Ba2CuO3 [Immm], Y substituting for Ba, 10% Y; MS0; N(E) within ~0.4 eV of EF: 0.168 states/eV per atom